[PET-MAD, harmonic (on a structure that the potential relaxed and DFT didn't)] Sr2AsF (Pmmn): frequency of the softest zone-centre optic mode with a machine-learning interatomic potential (negative when imaginary) = 56 cm-1, ML-potential frequency of the top Gamma-point phonon excluding the LO shift = 286 cm-1, lowest vibrational wavenumber among modes that double the unit cell (machine-learned force field, negative when imaginary) = 26 cm-1, most negative phonon frequency (MLIP, 0 if no imaginary modes) = 0 cm-1, maximum phonon frequency (machine-learning potential) = 305 cm-1, first moment of the normalised phonon DOS from a machine-learned potential = 143 cm-1
[a learned potential, harmonic, on a structure that the potential relaxed and DFT didn't] Mg10O10S (P2): frequency of the softest zone-centre optic mode with a machine-learning interatomic potential (negative when imaginary) = 36 cm-1, ML-potential frequency of the top Gamma-point phonon excluding the LO shift = 751 cm-1, lowest vibrational wavenumber among modes that double the unit cell (machine-learned force field, negative when imaginary) = 8 cm-1, most negative phonon frequency (MLIP, 0 if no imaginary modes) = 0 cm-1, maximum phonon frequency (machine-learning potential) = 777 cm-1, first moment of the normalised phonon DOS from a machine-learned potential = 403 cm-1
[a learned potential, harmonic, on a structure that the potential relaxed and DFT didn't] V2MoO8 (Pmmn): frequency of the softest zone-centre optic mode with a machine-learning interatomic potential (negative when imaginary) = -237 cm-1, ML-potential frequency of the top Gamma-point phonon excluding the LO shift = 1002 cm-1, lowest vibrational wavenumber among modes that double the unit cell (machine-learned force field, negative when imaginary) = -238 cm-1, most negative phonon frequency (MLIP, 0 if no imaginary modes) = -238 cm-1, maximum phonon frequency (machine-learning potential) = 1061 cm-1
[a learned potential, harmonic, on a structure that the potential relaxed and DFT didn't] CuSiB6 (Cmce), element: Cu: frequency of the softest zone-centre optic mode with a machine-learning interatomic potential (negative when imaginary) = -34 cm-1, ML-potential frequency of the top Gamma-point phonon excluding the LO shift = 991 cm-1, lowest vibrational wavenumber among modes that double the unit cell (machine-learned force field, negative when imaginary) = -34 cm-1, most negative phonon frequency (MLIP, 0 if no imaginary modes) = -34 cm-1, maximum phonon frequency (machine-learning potential) = 991 cm-1